| formula | space group | case | functional | remark | result |
|---|---|---|---|---|---|
| monoclinic Al7P5As2 | Cm, #8 | neutral antisite P on the Al sublattice (site 2 of 7), supercell of 42 atoms | PBEsol+D3(BJ) | - | net μ_spin per cell 0.000 Bohr magnetons; maximum site-projected spin moment 0.000 Bohr magnetons |
| tetragonal ScZrTe(001) | P4/nmm, #129 | 7.9 Å thin film | r²SCAN+SOC | - | D(E) averaged from about 0.2 eV below to about 0.2 eV above E_F 1.464 states/eV per atom |
| tetragonal CaRh2GaGe | I4mm, #107 | neutral vacant Rh site, supercell of 25 atoms | r²SCAN+rVV10 | - | D(E) averaged from about 0.4 eV below to about 0.4 eV above E_F 0.450 states/eV per atom |
| tetragonal CrGeO4 | I4_1md, #109 | - | N12 | doubtful: it includes the strain energy of another functional's geometry | ΔE_f -1.74 eV atom⁻¹ |
| KFeMo2O8 | P-3m1 | (10-10) surface, 4.9 Å film | hybrid DFT (HSE06) | doubtful: the run may have ended in a false, metastable or unconverged electronic or spin state | valence band maximum below the vacuum level 6.03 eV |
| triclinic Sc6As2Te3Se | P-1, #2 | P at the Te position (site 1 of 2), site fraction 1/9 | DFT (LDA) | doubtful: it includes the strain energy of another functional's geometry | substitution energy -0.56 eV |
| Pt3Pd2Zn4 | P-3m1 | (10-10) surface, 11.1 Å film | r²SCAN+rVV10+SOC | - | D(E) averaged from about 0.2 eV below to about 0.2 eV above E_F 0.367 states/eV per atom |
| Sr6IrRhC6P4N2 | Pm | - | rev-vdW-DF2 | doubtful: the gap is so narrow that the bands may be inverted | effective mass of electrons 1.73 m0 |
| monoclinic CaMgTaN3(100) | P2_1/m, #11 | 11.5 Å thin film | vdW-DF2 | - | valence band maximum below the vacuum level 2.68 eV |
| NbVO5 | P4/nmm | (100) surface, 16.9 Å film | DFT-PBEsol | - | EA 5.84 eV |
| trigonal disodium hexafluorozirconate (Na2ZrF6) | P-31m, #162 | - | DFT-PBEsol | - | lattice constant a 5.514 Å; unit-cell edge length c 4.808 Å |
| hexagonal Mg6YAg4 | P-6m2, #187 | Li at the Mg position (13-fold site), site fraction 1/18 | DFT (r2SCAN) | - | substitution energy 0.08 eV |